{"compound": "near-interface N vacancy with incorporated Cl in the Si2N2O/Si(001) stack", "system": "0.2 Å into the Si from interface 1", "method": "HISS", "remark": "one site in one model; the defect moves or rebonds away from this site; not checked against measurements", "energy of the passivation reaction with respect to free Cl2 molecules, for a Fermi level at the center of the Si bandgap (negative values exothermic) [eV]": -0.87, "energy change on passivation by HCl, giving off 1/2 H2, with the Fermi level at the centre of the silicon band gap (negative if energy is released) [eV]": 0.15}